DFT results

We ran HSE06 hybrid DFT on LaIrO5 in No. 2 and found that its me* is 1.00 m_e.
When AlTiNbO6 in No. 102 is calculated with r2SCAN meta-GGA, the me* is 1.60 m_e.
We ran r2SCAN meta-GGA on Cu2GeSe2S in Cmc21 and found that its me* is 0.10 m_e.
When Cs2Mg2SnTe4 in No. 12 is calculated with r2SCAN+rVV10, the me* is 0.49 m_e.